{"formula": "β-ZrF4(100) with one added ZrF4 unit", "case": "reaction Zr* + 4 F* + 2 NMe3(g) → ZrF4(NMe3)2(g) at the added Zr atom (originally bonded to 6 F), 1.54 nm² cell", "xc": "r2SCAN+rVV10", "remark": "not checked against measurements", "overall reaction energy, normalised to the number of atoms removed [eV]": -0.19}
{"formula": "fivefold site of GaF3(01-12)", "case": "reaction Ga* + 3 F* + 2 NH3(g) → Ga vacancy + GaF(NH2)2(g) + 2 HF(g) at a top Ga atom (originally bonded to 5 F), 2.01 nm² supercell", "xc": "HSE06-D3(BJ)//r2SCAN+rVV10", "remark": "r2SCAN+rVV10 missed its lab check on which materials etch", "overall reaction energy, normalised to the number of atoms removed [eV]": 4.86}